DFT results

With PBEsol ΔSCF on r²SCAN+rVV10 geometries, we obtain for an F atom (in C5HF6O2; bonded to C; one of 5 alike) of reacted hexafluoroacetylacetone (enol) (split into C5HF6O2 (on Y) and H (on O)) on clean bixbyite Y2O3(111) surface (0.52 nm⁻² coverage) (remark: not checked against measurements; other products may be lower) a core-level F 1s binding-energy shift (relative to F bonded to C in gaseous Hhfac, a weighted mean over 6 such atoms) of -0.40 eV.